Calculated properties

Crystal	Case	Functional	Remark	Result
amorphous SiO2 surface bearing 4.1 OH groups per nm²	bis(ethylcyclopentadienyl)ruthenium adsorbed on a full inhibitor layer of 1,3-diisopropylimidazol-2-ylidene (bound by IiPr + H* → C9H17N2*; 0.7 per nm²), 10 Pa gas pressure, 1.45 nm² cell	transition-state theory on optB88-vdW//r2SCAN+rVV10	not checked against measurements; one patch of a glass that a learned potential made; the slab has a lower form; with estimated vibrations	log10 of the equilibrium fractional coverage by the intact molecule, ignoring reactions (250 °C) -4.0
gaseous SiH3(dmp)⁺	doublet, rearranged, cation of: (3-dimethylaminopropyl)silane	ωB97X-D3(BJ)	-	Hirshfeld charge on the Si atom 0.27 e; Hirshfeld spin population on the Si atom 0.80